Computed values

Rb6CrF12 (space group P-1) by DFT (r2SCAN) -> distance between the nearest chromium and fluorine atoms 1.81 Å, shortest F–F distance 1.96 Å, distance between the nearest rubidium and fluorine atoms 2.60 Å
SrIr2In5 (space group Immm) by DFT (r2SCAN) -> distance between the nearest iridium and indium atoms 2.60 Å, distance between the nearest strontium and indium atoms 3.62 Å
Na3CePu2S6 (space group C2/m) by DFT (r2SCAN) -> distance between the nearest plutonium and sulfur atoms 2.81 Å, distance between the nearest cerium and sulfur atoms 2.85 Å, distance between the nearest sodium and sulfur atoms 2.93 Å
MgPd6Ag2 (space group P42/mnm) by DFT (r2SCAN) -> distance between the nearest magnesium and palladium atoms 2.77 Å, distance between the nearest palladium and silver atoms 2.78 Å
Li2Cu2Br5 (space group P-1) by r2SCAN+rVV10 -> distance between the nearest copper and bromine atoms 2.38 Å, distance between the nearest lithium and bromine atoms 2.49 Å
Mg2Ir2Sn (space group Immm) by DFT (r2SCAN) -> shortest Ir–Ir distance 2.52 Å, distance between the nearest iridium and tin atoms 2.62 Å, distance between the nearest magnesium and iridium atoms 2.80 Å
La2Ir4CuSi3 (space group P-4m2) by DFT (r2SCAN) -> distance between the nearest iridium and silicon atoms 2.43 Å, distance between the nearest iridium and copper atoms 2.49 Å, distance between the nearest lanthanum and iridium atoms 3.14 Å
KBaGaTe3 (space group Cmcm) by r2SCAN+rVV10 -> distance between the nearest gallium and tellurium atoms 2.58 Å, distance between the nearest barium and tellurium atoms 3.45 Å, distance between the nearest potassium and tellurium atoms 3.54 Å